First-principles data

According to PBEsol+DMFT, Ti4Ru2Fe4Ir2Zn3Ga (Fmm2) has a calculated energy band gap of 0.00 eV.